Compound, Symmetry, Case, Functional, Remark, Result
"thermal ALD of MoSi2 on Si-terminated tetragonal MoSi2(112) from MoBr4, then SiH4, then H2", -, "doses: 10 Pa for 2 s then 100 Pa for 10 s then 100 Pa for 10 s, with 5 s purges", a mean-field microkinetic model on rev-vdW-DF2 (worse than guessing on published processes), "this model missed its lab check; growth from the precursor alone may be false; some by-products' volatility is assumed; saturation is unsure, as dense layers rebuild the surface; self-limited growth; the amount may depend on the film's assumed reach", net Mo deposition per ALD cycle at 300 °C 4.8 atoms/nm²; net Si deposition per ALD cycle at 300 °C 9.1 atoms/nm²; net Mo deposition per ALD cycle at 400 °C 13 atoms/nm²; net Si deposition per ALD cycle at 400 °C 26 atoms/nm²
a-InGaZnO (In:Ga:Zn = 3:1:1), -, "O atom (bonded to 4 In; 2.68 Å from the defect) at an O vacancy holding one H (charge +1; as H on metal; the missing O was bonded to 1 In and 3 Zn; nearest metals Zn at 2.0 Å, Zn at 2.1 Å, Zn at 2.4 Å, In at 2.5 Å and In at 3.0 Å)", r²SCAN, "not checked against measurements; a learned potential made the glass; without the cell's charged background, about 0.2 eV higher per unit of positive charge; with the core hole its sign may differ", "O 1s binding energy shift in the initial-state approximation, relative to the O mean in the pristine film 0.29 eV; initial-state O 1s core-level shift (CLS) from the same atom's binding energy in the pristine structure 0.04 eV"
gallium phosphide, "P63mc, No. 186", growth-type intrinsic stacking fault (I1) on (0001), LDA on r²SCAN geometries, not checked against measurements, planar fault energy -26.7 mJ/m²
"O-site vacancy in amorphous quaternary In–Ga–Zn–O, In:Ga:Zn = 1:4:1", -, "174-atom model no. 5, E_F = E_CBM, chemical potential from ½O2", DD-PBE0, a learned potential made the glass; not checked against measurements; the highest saddle's energy is only estimated, "formation energy of the most stable site plus percolation barrier for migration, charge +2 5.14 eV"
fluorinated In2O3(111) surface of the bixbyite phase at a F coverage of 3.4 nm⁻², -, "reaction In* + 3 F* + HCl(g) → In vacancy + InF2Cl(g) + HF(g) at a top In atom (originally bonded to 3 O and 3 F), cell area 1.78 nm²", RPBE//r²SCAN+rVV10, r2SCAN+rVV10 missed its lab check on which materials etch, overall reaction energy per atom removed 3.28 eV
InGaZnO4 in the amorphous state, -, "In atom (bonded to 5 O; to 6 O without the defect; 3.52 Å from the defect) at interstitial H (charge -1; as H on metal; nearest metals Ga at 1.8 Å, In at 1.9 Å, Ga at 2.7 Å, Zn at 3.0 Å and In at 3.1 Å)", HSE06 on r²SCAN geometries, "such values missed their lab check, which had only other elements; a learned potential made the glass; usually not the lowest form at this charge", C_Q(¹¹⁵In) 307 MHz
Cu, Fm-3m, "solute In on the (111) surface, unreconstructed, with the B step (close-packed, with a triangular microfacet), on the vicinal (332) surface with terraces 11.7 Å wide, one In per 7.6 Å of step, with In in place of a top-layer Cu atom in the terrace's middle", PBEsol, converged only to about 0.04 eV, work function minus that of the bare surface -0.05 eV
clean W(110) single-crystal surface, -, "ordered monolayer of the thiol C12H23F3S (R-SH → RS* + ½ H2, R = 12,12,12-trifluorododecyl), Γ = 4.04 molecules nm⁻², 2/cell", optB88-vdW on rev-vdW-DF2 geometries, not checked against measurements; noisy by about 0.05 eV, bare-surface work function Φ_0 5.07 eV
elementary step Al(CH3)2* + TaI5* → Al(CH3)2I* + TaI4* on Al-terminated Al3Ta(110), -, -, harmonic transition-state theory on RPBE//rev-vdW-DF2, a lower minimum lies just before the saddle; further bonds break past the saddle, "log₁₀(k_1/s⁻¹), forward step, per site with θ = 1 for each adsorbed reactant, T = 200 °C 11.4; log₁₀(k_1/s⁻¹), forward step, per site with θ = 1 for each adsorbed reactant, T = 300 °C 11.5; log₁₀(k_1/s⁻¹), forward step, per site with θ = 1 for each adsorbed reactant, T = 400 °C 11.6"
bare Ru(0001), -, "adsorbed product of the step Ru(dmbd)(CO)3 → Ru(dmbd)(CO)2* + CO* (dmbd = 2,3-dimethylbutadiene), coverage 0.99 per nm²", r²SCAN on r²SCAN+rVV10 geometries, the product may have lower forms, Φ_(surface+adsorbate) 4.44 eV
wurtzite-type GaN, -, "(0001) epitaxial film, in-plane biaxial strain -2%", r²SCAN+rVV10, -, volume per cation 21.93 Å3; ratio of lattice constants c/a 1.678; ū (cell-averaged internal parameter) 0.3714; mean biaxial stress (tension positive) -9.8 GPa
β-gallium(III) oxide, -, "Cu-for-Ga substitution, charge 0, spin 1, on the Ga site with 6 O at a mean 2.00 Å, about Cs symmetry, nucleus: Ga with 6 O at 1.94 to 2.08 Å, 3.07 Å from the atom with the most spin, mean of 2 alike", PBEsol on HSE06 geometries, -, ⁶⁹Ga quadrupolar coupling constant C_Q 10.5 MHz; integrated spin magnetization in the atom's Voronoi volume -0.001 electrons